DFT results

| crystal | system | method | remark | NQCC C_Q for ¹⁷O [MHz] |
|---|---|---|---|---|
| amorphous InGaZnO4 | O atom (bonded to 3 In and 1 Ga; 3.26 Å from the defect) at interstitial H (charge -1; as H on metal; nearest metals In at 1.8 Å, In at 2.0 Å, Ga at 3.0 Å, Ga at 3.0 Å and In at 3.1 Å) | HSE06 on r²SCAN geometries | such values missed their lab check; a learned potential made the glass; usually not the lowest form at this charge; includes a lasting rearrangement of the glass | 2.67 |